hexagonal BaRuO3 (space group P63/mmc, #194) (spin-paired calculation) was studied in r²SCAN, where its formation energy per atom equals -1.99 eV per atom.
hexagonal V2CoB6 (space group P6/mmm, #191) was studied in r²SCAN, where its crystallographic density Dx equals 5.51 g/cm^3, its energy relative to competing phases equals 76 meV per atom, its atomization energy per atom equals 6.21 eV per atom and its DOS at the Fermi level equals 0.23 per eV per atom.
Within LDA, LaOsI (space group P-3m1) (compare: mixture) is found to have a V_LDA of 30.07 Å^3/atom and an energy of formation ΔEf (DFT-LDA) of -0.728 eV per atom.
orthorhombic Cs5CuNi2O8 (space group Immm, #71) was studied in r²SCAN+U, where its crystallographic density Dx equals 4.33 g/cm^3 and its energy relative to competing phases equals 114 meV per atom.
olivine-type Na2BeF4 was studied in r²SCAN0, where its net magnetization equals 0.00 Bohr magnetons per atom.
Within r²SCAN, pyrochlore Cd2Os2O7 is found to have a formation energy per atom of -1.24 eV per atom.
rhombohedral BaSiF6 (space group R-3m, #166) was studied in r²SCAN, where its ε∞ (r2SCAN) equals 2.18.
Within r²SCAN+U, orthorhombic CaMn2O5 (space group Cmcm, #63) is found to have a calculated VBM–CBM gap of 1.70 eV.
monoclinic FeThI5Br (space group Cc, #9) (transition: Néel) was studied in r²SCAN linear response, where its Weiss constant θ from linear-response Jij equals -5 K.
rhombohedral CsRb2BiF6 (space group R3, #146) was studied in r²SCAN, where its average volume per atom equals 22.9 Å^3/atom.
Within r²SCAN, tetragonal Cs2BaTa2O7 (space group I4/mmm, #139) is found to have a crystallographic density Dx of 7.33 g/cm^3, an energy relative to competing phases of -32 meV per atom and an atomization energy per atom of 6.21 eV per atom.
hematite (Fe2O3) was studied in r²SCAN+U, where its energy of antiparallel relative to parallel spins with identical cell and atomic positions equals -266.8 meV per magnetic atom, its change in E_AFM − EFM per 1% volume expansion equals 8.20 meV per magnetic atom, its volume expansion with ferromagnetically aligned spins relative to antiferromagnetically aligned spins equals 2.24 % and its ferromagnetic moment size normalised to that in the antiparallel configuration equals 1.03.
Within r²SCAN, hexagonal RbLuF4 (space group P-6, #174) is found to have a net magnetization of 0.00 Bohr magnetons per atom.
Within r²SCAN+U+rVV10, Li5V2Mo3O10 (space group P1) is found to have an average volume per atom of 9.5 Å^3/atom.
rhombohedral LiNi3F12 (space group R3, #146) was studied in r²SCAN+U, where its net magnetization equals 0.19 Bohr magnetons per atom.
monoclinic Na2TiSbO5F (space group Pc, #7) was studied in r²SCAN, where its net magnetization equals 0.00 Bohr magnetons per atom.